* BiNiO3 (space group R3): r2SCAN+U and HSE06 wavenumber of the most intense infrared band 406 1/cm, integrated molar absorption coefficient of the strongest IR band 809 km/mol, total infrared intensity 3792 km/mol, wavenumber of the highest-lying longitudinal polar phonon 567 1/cm
* Co(C2H8N2)(C2O4) (space group P-1, no. 2): r2SCAN+rVV10 and HSE06 wavenumber of the most intense infrared band 1641 1/cm, integrated molar absorption coefficient of the strongest IR band 1606 km/mol, total infrared intensity 5738 km/mol, wavenumber of the highest-lying longitudinal polar phonon 3473 1/cm
* TbMoO4F (space group P21/c): r2SCAN wavenumber of the most intense infrared band 733 1/cm, integrated molar absorption coefficient of the strongest IR band 1240 km/mol, total infrared intensity 5048 km/mol, wavenumber of the highest-lying longitudinal polar phonon 995 1/cm
* GaLiAs2O7 (space group C2, no. 5): r2SCAN wavenumber of the most intense infrared band 830 1/cm, integrated molar absorption coefficient of the strongest IR band 1225 km/mol, total infrared intensity 7106 km/mol, wavenumber of the highest-lying longitudinal polar phonon 1013 1/cm
* AgYBaSeS2 (space group Cmcm, no. 63): r2SCAN+rVV10 and r2SCAN wavenumber of the most intense infrared band 157 1/cm, integrated molar absorption coefficient of the strongest IR band 775 km/mol, total infrared intensity 1975 km/mol, wavenumber of the highest-lying longitudinal polar phonon 284 1/cm
* Cr2CuAgO4 (space group P-6m2, no. 187): r2SCAN+U and HSE06 wavenumber of the most intense infrared band 499 1/cm, integrated molar absorption coefficient of the strongest IR band 3137 km/mol, total infrared intensity 4326 km/mol, wavenumber of the highest-lying longitudinal polar phonon 758 1/cm
* zircon-type holmium orthophosphate: r2SCAN wavenumber of the most intense infrared band 991 1/cm, integrated molar absorption coefficient of the strongest IR band 2152 km/mol, total infrared intensity 4714 km/mol, wavenumber of the highest-lying longitudinal polar phonon 1189 1/cm
* HfCuTlSe3 (space group Cmcm, no. 63): r2SCAN wavenumber of the most intense infrared band 94 1/cm, integrated molar absorption coefficient of the strongest IR band 695 km/mol, total infrared intensity 1816 km/mol, wavenumber of the highest-lying longitudinal polar phonon 220 1/cm
* Tb2OSeF2 (space group P6_3/m, no. 176): r2SCAN wavenumber of the most intense infrared band 450 1/cm, integrated molar absorption coefficient of the strongest IR band 677 km/mol, total infrared intensity 2906 km/mol, wavenumber of the highest-lying longitudinal polar phonon 534 1/cm
* YTeO3(NO3) (space group Cmce): r2SCAN+rVV10 and r2SCAN wavenumber of the most intense infrared band 316 1/cm, integrated molar absorption coefficient of the strongest IR band 1903 km/mol, total infrared intensity 6269 km/mol, wavenumber of the highest-lying longitudinal polar phonon 1562 1/cm
* Bi2Se2S (space group R3m, no. 160): r2SCAN+rVV10 and r2SCAN wavenumber of the most intense infrared band 80 1/cm, integrated molar absorption coefficient of the strongest IR band 2077 km/mol, total infrared intensity 3123 km/mol, wavenumber of the highest-lying longitudinal polar phonon 246 1/cm
* MgPtF6 (space group R-3): r2SCAN wavenumber of the most intense infrared band 581 1/cm, integrated molar absorption coefficient of the strongest IR band 849 km/mol, total infrared intensity 2080 km/mol, wavenumber of the highest-lying longitudinal polar phonon 669 1/cm
* V3Ba5O12F (space group P6_3/m, no. 176): r2SCAN wavenumber of the most intense infrared band 791 1/cm, integrated molar absorption coefficient of the strongest IR band 5771 km/mol, total infrared intensity 12799 km/mol, wavenumber of the highest-lying longitudinal polar phonon 895 1/cm
* stannite copper cadmium germanium sulfide: r2SCAN wavenumber of the most intense infrared band 359 1/cm, integrated molar absorption coefficient of the strongest IR band 553 km/mol, total infrared intensity 1739 km/mol, wavenumber of the highest-lying longitudinal polar phonon 388 1/cm
* RuBi2O5 (space group P2_1/c, no. 14): PBEsol+U wavenumber of the most intense infrared band 662 1/cm, integrated molar absorption coefficient of the strongest IR band 1256 km/mol, total infrared intensity 9522 km/mol, wavenumber of the highest-lying longitudinal polar phonon 707 1/cm
* LiMo2SbO8 (space group C2/c): r2SCAN wavenumber of the most intense infrared band 688 1/cm, integrated molar absorption coefficient of the strongest IR band 2754 km/mol, total infrared intensity 13962 km/mol, wavenumber of the highest-lying longitudinal polar phonon 956 1/cm
* V4SrCs2O12 (space group P4/mmm, no. 123): r2SCAN wavenumber of the most intense infrared band 846 1/cm, integrated molar absorption coefficient of the strongest IR band 9047 km/mol, total infrared intensity 14680 km/mol, wavenumber of the highest-lying longitudinal polar phonon 1025 1/cm
* BiKO2 (space group C2/c, no. 15): r2SCAN wavenumber of the most intense infrared band 228 1/cm, integrated molar absorption coefficient of the strongest IR band 1092 km/mol, total infrared intensity 2348 km/mol, wavenumber of the highest-lying longitudinal polar phonon 591 1/cm
* V3ZnO7 (space group P-1, no. 2): r2SCAN+U and HSE06 wavenumber of the most intense infrared band 285 1/cm, integrated molar absorption coefficient of the strongest IR band 2576 km/mol, total infrared intensity 14642 km/mol
* CrBiTeO6 (space group P-31c, no. 163): r2SCAN+U and HSE06 wavenumber of the most intense infrared band 441 1/cm, integrated molar absorption coefficient of the strongest IR band 2617 km/mol, total infrared intensity 8477 km/mol, wavenumber of the highest-lying longitudinal polar phonon 715 1/cm
* chenite Pb4CuS2O14H6: r2SCAN and HSE06 wavenumber of the most intense infrared band 3494 1/cm, integrated molar absorption coefficient of the strongest IR band 2591 km/mol, total infrared intensity 17529 km/mol, wavenumber of the highest-lying longitudinal polar phonon 3727 1/cm
* YMoN3 (space group P21/m): r2SCAN wavenumber of the most intense infrared band 308 1/cm, integrated molar absorption coefficient of the strongest IR band 1967 km/mol, total infrared intensity 10136 km/mol, wavenumber of the highest-lying longitudinal polar phonon 998 1/cm
* CuN2F2 (space group C2/m, no. 12): r2SCAN+rVV10 and HSE06 wavenumber of the most intense infrared band 416 1/cm, integrated molar absorption coefficient of the strongest IR band 324 km/mol, total infrared intensity 539 km/mol, wavenumber of the highest-lying longitudinal polar phonon 528 1/cm
* AlGaMgS4 (space group I-4, no. 82): r2SCAN wavenumber of the most intense infrared band 348 1/cm, integrated molar absorption coefficient of the strongest IR band 949 km/mol, total infrared intensity 2797 km/mol, wavenumber of the highest-lying longitudinal polar phonon 490 1/cm
* VLa2CaO6 (space group P2_1/c, no. 14): r2SCAN+U and HSE06 wavenumber of the most intense infrared band 362 1/cm, integrated molar absorption coefficient of the strongest IR band 1075 km/mol, total infrared intensity 11297 km/mol, wavenumber of the highest-lying longitudinal polar phonon 691 1/cm
* VBa2S4 (space group P2_1/m, no. 11): r2SCAN+U+rVV10 and HSE06 wavenumber of the most intense infrared band 418 1/cm, integrated molar absorption coefficient of the strongest IR band 527 km/mol, total infrared intensity 2462 km/mol, wavenumber of the highest-lying longitudinal polar phonon 489 1/cm
* orthorhombic perovskite lanthanum indate: r2SCAN wavenumber of the most intense infrared band 342 1/cm, integrated molar absorption coefficient of the strongest IR band 718 km/mol, total infrared intensity 4158 km/mol, wavenumber of the highest-lying longitudinal polar phonon 609 1/cm
* PtN2 (space group Pa-3): r2SCAN wavenumber of the most intense infrared band 625 1/cm, integrated molar absorption coefficient of the strongest IR band 413 km/mol, total infrared intensity 705 km/mol, wavenumber of the highest-lying longitudinal polar phonon 654 1/cm
* MnO5Se (space group C2/c, no. 15): r2SCAN+U and HSE06 wavenumber of the most intense infrared band 517 1/cm, integrated molar absorption coefficient of the strongest IR band 4623 km/mol, total infrared intensity 10659 km/mol, wavenumber of the highest-lying longitudinal polar phonon 907 1/cm
* KIn3Cr2O14H6 (space group R-3m, no. 166): r2SCAN wavenumber of the most intense infrared band 898 1/cm, integrated molar absorption coefficient of the strongest IR band 3627 km/mol, total infrared intensity 16136 km/mol, wavenumber of the highest-lying longitudinal polar phonon 3623 1/cm
* Cu2C5NH4SCl (space group Pc): r2SCAN wavenumber of the most intense infrared band 1610 1/cm, integrated molar absorption coefficient of the strongest IR band 500 km/mol, total infrared intensity 1406 km/mol, wavenumber of the highest-lying longitudinal polar phonon 3185 1/cm
* Ca(NH3)(H5BN)2 (space group P21/c): r2SCAN+rVV10 and r2SCAN wavenumber of the most intense infrared band 2154 1/cm, integrated molar absorption coefficient of the strongest IR band 579 km/mol, total infrared intensity 6846 km/mol, wavenumber of the highest-lying longitudinal polar phonon 3544 1/cm